When the C-Si pair (C_O–Si_Zr) in monoclinic ZrO2 (charge +3, spin 1/2, on the O site with 3 Zr at a mean 2.09 Å, about C1 symmetry, nucleus: Zr with 7 O at 2.05 to 2.46 Å, 3.21 Å from the atom with the most spin) is calculated with HSE (remark: the isotropic part is numerically unsure by about 3 MHz; the isotropic part lacks core polarization), the isotropic component of the ⁹¹Zr hyperfine tensor is -25.6 MHz.

When the C-Ga pair (C_O–Ga_Al) in α-Al2O3 in R-3c (charge 0, spin 1, about C1 symmetry, nucleus: O with 4 Al at 1.86 to 2.06 Å, 2.6 Å from the atom with the most spin) is calculated with HSE, the ¹⁷O A_iso is -16.0 MHz, the anisotropic part b of the ¹⁷O hyperfine interaction (A∥ = a_iso + 2b) is -5.26 MHz, the ¹⁷O quadrupole coupling constant is 2.51 MHz, the electric field gradient asymmetry parameter is 0.28, the atomic spin population (Voronoi partitioning) is 0.062 electrons and the integrated s spin density inside the atomic PAW sphere is 0.004 electrons.

When the gas-phase formation of Si(CH3)3(SCH3) and H2 from SiH(CH3)3 and CH3SH by protonolysis is calculated with ωB97M-V//ωB97X-D3(BJ), the ΔH_r(T = 298 K) is -52.9 kJ mol⁻¹, the reaction Gibbs free energy (T = 100 °C, p = 1 bar) is -39.1 kJ mol⁻¹, the reaction Gibbs free energy (T = 200 °C, p = 1 bar) is -35.4 kJ mol⁻¹, the reaction Gibbs free energy (T = 300 °C, p = 1 bar) is -31.9 kJ mol⁻¹ and the reaction Gibbs free energy (T = 400 °C, p = 1 bar) is -28.7 kJ mol⁻¹.

We ran rev-vdW-DF2 on CH3CH2I(ads) → C2H5(ads) + I(ads) on Ru(0001) with 1.3 nm⁻² of preadsorbed hexafluoroacetylacetonate (1.59 nm² cell, hfac: hexafluoroacetylacetonate) (remark: not checked against measurements) and found that its Δ_rE for separately adsorbed species is -1.51 eV.

We ran RPBE//rev-vdW-DF2 on AlH(CH3)/F-covered γ-TiAl(110) (Al-terminated, 17.5 F/nm²) (slab cell with a surface area of 1.37 nm²) (remark: the same calculation in rev-vdW-DF2 missed its lab check on clean surfaces; the surface itself rearranges; the layer rearranges into a lower form than its reference; the search may have missed a lower arrangement of the layer; may include a further rebuilding of the surface) and found that its formation energy with respect to solid Al and gas-phase CH4 is 0.43 eV.

When N on O's site next to N on O's site in α-quartz GeO2 in P3121 (charge +1, spin 1/2, about C1 symmetry, nucleus: N with 1 N at 1.35 Å and 2 Ge at 1.95 to 1.96 Å, part of the defect and with the most spin) is calculated with r2SCAN on HSE06 geometries, the ¹⁴N nuclear quadrupole coupling constant is 3.41 MHz and the atomic spin population (Voronoi partitioning) is 0.484 electrons.

We ran LAK on r2SCAN geometries on an In atom (bonded to 5 O; 3.84 Å from the defect) at interstitial H (charge -1; as a hydroxyl; nearest metals Zn at 2.5 Å, Zn at 2.7 Å, In at 2.8 Å, In at 2.8 Å and In at 2.9 Å) in amorphous In-Zn oxide (In:Zn = 5:1) (remark: such values missed their lab check, which had only other elements; a learned potential made the glass; it may ionize in a larger cell; metals trap two of the electrons, and in HSE06 such forms are almost never as stable as charge +1; the sign means little, as η is near 1) and found that its ¹¹⁵In NQCC (C_Q) is 144 MHz.

We ran RPBE//r2SCAN+rVV10 on the etch step Br(g) → Br (on its neighbour Si), with the surface's Si-Si parted (the first reaction of Br• near the Si-Si chain bond of (*Si)(*SiF)2SiF) on Si(110) with one F on each top Si atom (1.25 nm² slab cell) (remark: not checked against measurements; without the halogen atom's spin-orbit coupling) and found that its energy change from the separated reactants to the product is -0.80 eV.

When gaseous HfCp(NH2) (name: amido(cyclopentadienyl)hafnium) is calculated with binary-encounter-Bethe (BEB) theory on G0W0 levels//ωB97X-D3(BJ) (remark: not checked against measurements; spin-contaminated), the maximum total EI cross section is 21.5 Å² and the position of the maximum in the electron ionisation cross-section is 65 eV.

When Sr-substituted polar orthorhombic Hf0.5Zr0.5O2 with Sr on 3.12% of cation sites and 1.56% of the O sites vacant to compensate it (biaxially strained (+2%) (111) film, single Zr16Hf15SrO63 SQS, coherent polarization reversal through the tetragonal structure) is calculated with GGA-PBEsol (remark: the same calculation in r2SCAN+rVV10 missed its lab check; the tetragonal structure is no minimum here, so the path may pass by others; real films switch at far lower fields), the intrinsic coercive field from the maximum slope of the switching path, forward is 8.8 MV/cm and the intrinsic coercive field from max. dE/dP along the path, backward switching is 4.4 MV/cm.

We ran optB86b-vdW on r2SCAN geometries on vacancy-mediated Y diffusion in tetragonal Ti2N in P4_2/mnm (substitutional on the Ti site, paired with V_Ti) (remark: not checked against measurements) and found that its solute–vacancy binding enthalpy at 0 K (positive when the pair is bound) is 0.36 eV.

When the reaction Cr* + 3 F* + 3 Hacac(g) → Cr vacancy + Cr(acac)3(g) + 3 HF(g) at a top Cr atom (originally bonded to 5 F) on fivefold-coordinated site on CrF3(01-12) (1.27 nm² slab cell) is calculated with rev-vdW-DF2//r2SCAN+rVV10 (remark: r2SCAN+rVV10 missed its lab check on which materials etch; includes a rearrangement of the surface; its electronic state is in doubt), the overall reaction energy, normalised to the number of atoms removed is 2.91 eV.

When an La atom inserted into amorphous Ta75Si25 (largest interstitial voids as initial sites, relaxed, arithmetic mean over sites) is calculated with PBEsol on r2SCAN geometries (remark: the same calculation in r2SCAN missed its lab check; a learned potential made the glass; other atoms move most in some hops; single hops understate the barrier to diffusion), the lowest single-hop migration barrier is 2.22 eV and the saddle-point solution energy of the lowest-barrier hop vs. bulk La is 5.11 eV.

We ran ωB97X-D3(BJ) on the product complex of the gas-phase protolysis Rh(Me-amd)(CO)2 + PH3 → Rh(PH2)(CO)2 + HMe-amd (singlet; HMe-amd: N,N'-dimethylacetamidine, Me-amd: N,N'-dimethylacetamidinate) and found that its relative entropy at 298 K and 1 bar (vs. separated reactants) is -144.2 J/(mol K), its C–P bond length (additional bond between the reactants) is 2.93 Å, its Mayer bond order of the additional C–P bond between the two reactants is 0.13 and its Hirshfeld group charge Q of the atoms originating from the first reactant is 0.15 e.

We ran r2SCAN+rVV10 on Sc- and Mo-codoped o-Hf0.5Zr0.5O2 (Pca2₁), Sc at 12.5% and Mo at 6.25% of the cation sublattice (0 GPa, one Hf13Zr13Sc4Mo2O64 quasirandom supercell, spatially uniform +P to −P switching, tetragonal pathway) and found that its volume per cation site at the transition state is 33.63 Å³ and its computed band gap E_g (at the transition state) is 2.29 eV.

When a W dopant on a Hf site (W_Hf) in HfZrO4 in Pc (polar orthorhombic phase, Hf and Zr in alternate (001) planes, charge -1, spin 3/2, about C1 symmetry, nucleus: Zr with 7 O at 2.05 to 2.24 Å, 3.41 Å from the atom with the most spin) is calculated with HSE (remark: hardly checked against measurements for such a metal; the isotropic part is numerically unsure by about 3 MHz; the isotropic part lacks core polarization), the isotropic component of the ⁹¹Zr hyperfine tensor is -5.45 MHz.

When the recoil ejection of P from the surface of bare InP(110) (kick along the outward normal to the P atom, which has 3 P-In bonds to the surface and lies 0.01 Å below the highest atom, 1.47 nm² cell at 0 K) is calculated with RPBE on r2SCAN geometries (remark: not checked against measurements), the E_removal (neutral P to infinite separation, unrelaxed) is 4.83 eV.

We ran r2SCAN ΔSCF on HSE06 geometries on a Si atom (bonded to 3 N at 1.75 to 1.85 Å and 2 Si at 2.28 to 2.47 Å; 1.3 Å from the defect's centre; 4.7 Å into the amorphous Si3N4 from the interface at the N face (000-1) of GaN) at an N vacancy (charge -1; 5.3 Å into the amorphous Si3N4 from the interface at the N face (000-1) of GaN) in a stack of GaN with Si3N4 films on its polar faces (remark: atoms' shifts narrowly missed their lab check; one small model of the interface; the frozen core made Si's shifts 12% too large in test molecules) and found that its ΔBE(Si 2p) vs. the interior mean of defect-free amorphous Si3N4 is -1.96 eV.

We ran r2SCAN+rVV10 on the reaction Nb-O + HBr → Nb-Br + H-O of one molecule with one Nb-O bond in amorphous Nb2O5 (at one 2.15 Å bond picked for a low product, with the attacked Nb bonded to 6 O, and the leaving O to 3 Nb at angles of 100° and 103° to the bond) (remark: a learned potential made the glass; other bonds change too; the molecule splits at another bond first; the attacked bond doesn't fully break) and found that its ZPE correction to the reaction energy (from the gas-phase molecule and pristine glass) is 0.17 eV.

When an O atom (neighbours Ga at 1.85 Å (which has 5 O), Zn at 1.97 Å (4 O), In at 2.20 Å (6 O), In at 2.58 Å (6 O)) in a-InGaZnO (In:Ga:Zn = 2:1:2) (pristine structure from quench run 6, 1 eV line broadening, absolute energy scale set by the measured peak of ZnO) is calculated with r2SCAN with a full core hole (remark: not checked against measurements; a learned potential made the glass), the absolute height of the 1st of 3 peaks in the oxygen K-edge absorption spectrum is 1.07 Mb, the O K-edge XAS intensity at the top of peak 2 of 3 (as a cross section) is 0.75 Mb and the oxygen K-edge X-ray absorption cross section at peak 3 of 3 is 0.51 Mb.

When the aqueous species VF2(OH)2(H2O)2⁻ (distorted-octahedral geometry, triplet state) is calculated with ωB97M-V/SMD//B3LYP-D4 with no outer waters, the lowest V–F bond order (Wiberg) is 0.43, the maximum V–F Wiberg bond index is 0.44, the min. V–O(hydroxo) Wiberg bond order (WBO) is 0.62, the highest Wiberg bond index (WBI) between V and a hydroxide ligand is 0.68, the smallest WBI between V and a coordinated water molecule is 0.18 and the maximum vanadium–water bond order (Wiberg) is 0.22.

We ran r²SCAN on the 14 O atoms (those within 4 Å of the defect) at an O vacancy holding one H (charge -1; as H on metal; the missing O was bonded to 3 In; nearest metals In at 1.7 Å, In at 1.7 Å, In at 2.2 Å, Zn at 3.1 Å and Zn at 3.3 Å) in amorphous InGaZnO4 of low density (4.75 g/cm³) (remark: not checked against measurements; a learned potential made the glass; it may ionize in a larger cell; metals trap two of the electrons, and in HSE06 such forms are almost never as stable as charge +1; without the cell's charged background, about 0.2 eV higher per unit of positive charge) and found that its mean O 1s binding energy shift in the initial-state approximation, relative to the same atoms without the defect is -0.07 eV.

We ran r2SCAN+rVV10 on Bi_2 cluster on the clean GaN(10-10) surface (putative global minimum, unreacted with the surface) (remark: this method missed its lab check) and found that its cluster binding energy per atom vs. separated adatoms on the surface (positive = bound) is 0.66 eV, its reaction energy for cluster(N) → cluster(N−1) + isolated adatom, all adsorbed is 1.31 eV and its E_bind per atom, free-atom reference (positive = stable) is 2.76 eV.

We ran r2SCAN on r2SCAN+rVV10 geometries on the reaction P-O + H2S → P-SH + H-O of one molecule with one P-O bond in borophosphosilicate glass with three B and two P to 14 Si (modelled as Si28B6P4O75) (at one 1.59 Å bond picked as typical, with the attacked P bonded to 4 O, and the leaving O to 1 P and 1 Si at an angle of 129° to the bond) (remark: not checked against measurements; the glass is a bond-switching model) and found that its reactant complex energy with respect to the isolated molecule and the empty glass is 0.73 eV.